At the RPBE//rev-vdW-DF2 level, adsorbed CH3O on Ru(10-15) (cyclopentadienyl precoverage 1.8 nm⁻²) (1.69 nm² of surface per periodic cell) (remark: the same calculation in rev-vdW-DF2 missed its lab check on clean surfaces) shows a formation energy taking CH4(g), H2O(g) and H2(g) as reference states of 0.81 eV.

According to HISS, interstitial O near the interface of HfSiO4 on Si(001) (7.8 Å into the Si from interface 2, the lower (001) face of Si against HfSiO4, bonded to 2 Si at charge 0, Fermi level at the VBM of Si, against O2 molecules) (remark: one site in one model; not converged with the cell's size; not checked against measurements) has a defect formation energy in charge state 0 of -3.01 eV.